Calculated properties

Formula, Case, Functional, Result
water-solvated [VO(SO4)(H2O)4] complex, "distorted octahedral, doublet, ligand bound by 1 sulfuryl O; ligand, in any protonation state: sulfate", B3LYP-D4/C-PCM with no outer waters, bond length from V to the ligand's sulfuryl O 1.957 Å; bond length from V to oxo 1.584 Å; shortest bond length from V to water 2.040 Å; longest bond length from V to water 2.256 Å
aqueous-phase [V(SO4)(H2O)5]+, "octahedral, triplet, ligand bound by 1 sulfuryl O; ligand, in any protonation state: sulfate", B3LYP-D4/C-PCM with no outer waters, bond length from V to the ligand's sulfuryl O 1.906 Å; shortest bond length from V to water 2.038 Å; longest bond length from V to water 2.072 Å